Computed values

According to DFT-r2SCAN, a Ga atom (bonded to 4 O; 3.02 Å from the defect) at an O vacancy (charge +2; the missing O was bonded to 2 In and 2 Ga; nearest metals In at 2.3 Å, Ga at 2.5 Å, In at 2.6 Å, Ga at 3.0 Å and Ga at 3.3 Å) in amorphous InGaZnO4 of low density (5.53 g/cm³) (remark: such values missed their lab check; a learned potential made the glass) has a ⁷¹Ga C_Q of 21.7 MHz and an asymmetry parameter η of the electric field gradient tensor of 0.46.